SrS₂ (0 1 0) (C2/c, no. 15) (6.7 Å film) was studied in optB88-vdW (remark: doubtful: it includes the strain energy of another functional's geometry), where its surface energy σ equals 0.95 J m⁻².
Within GGA-PBEsol, Mg₂Sc₃Ni₂ (1 1 0) (Cmmm, no. 65) (10.8 Å film) is found to have a surface energy σ of 1.43 J m⁻².
Sc₄Ru₃Co (1 0 0) (I4/mmm, no. 139) (4.4 Å film) was studied in GGA-PBEsol, where its surface energy σ equals 1.95 J m⁻².
CaRhSi (1 0 1) (P4/nmm, no. 129) (14.0 Å film) was studied in GGA-PBEsol, where its surface energy σ equals 1.36 J m⁻².
The (001) surface of Ti3Rh (Cmcm) (17.5 Å film) was studied in PET-OMAD-S (machine-learned potential), where its surface energy σ equals 2.00 J m⁻².
Co₂NiAg (1 1 0) (P4mm, no. 99) (7.3 Å film) was studied in GGA-PBEsol, where its surface energy σ equals 1.91 J m⁻².
VMnAl₂ (1 1 0) (F4̄3m, no. 216) (12.4 Å film) was studied in DFT-LDA (remark: doubtful: it includes the strain energy of another functional's geometry), where its surface energy σ equals 2.83 J m⁻².
Within HSE03, MgZr₃Rh₄ (112̄0) (R3̄m, no. 166) (4.6 Å film) (remark: doubtful: it includes the strain energy of another functional's geometry) is found to have a surface energy σ of 1.55 J m⁻².
Sc₂AsSb (1 1 0) (P4/mmm, no. 123) (11.2 Å film) was studied in HSE (remark: doubtful: it includes the strain energy of another functional's geometry), where its surface energy σ equals 0.55 J m⁻².
Within HSE12s, Hf₂PtNiSi₂ (112̄0) (R3m, no. 160) (8.3 Å film) (remark: doubtful: it includes the strain energy of another functional's geometry) is found to have a surface energy σ of 2.37 J m⁻².
The (001) surface of LuPO4 (I41/a) (8.2 Å film) was studied in r²SCAN, where its surface energy σ equals 0.89 J m⁻².
Within MACE-MPA-0 (machine-learned potential), Ti₂Pd₂Sn (101̄1) (R3̄m, no. 166) (11.1 Å film) is found to have a surface energy σ of 1.48 J m⁻².
Within SCAN+rVV10, TiRhAs (1 1 0) (F4̄3m, no. 216) (8.2 Å film) (remark: doubtful: it includes the strain energy of another functional's geometry) is found to have a surface energy σ of 2.11 J m⁻².
The (11-20) surface of Pt2CuZn (R-3m) (8.3 Å film) was studied in r²SCAN, where its surface energy σ equals 1.79 J m⁻².
The (110) surface of ScBiSe (P4/nmm) (5.4 Å film) was studied in GGA-PBEsol, where its surface energy σ equals 0.48 J m⁻².
The (100) surface of Fe8Sn (I4/mmm) (11.3 Å film) was studied in r²SCAN (remark: doubtful), where its surface energy σ equals 2.08 J m⁻².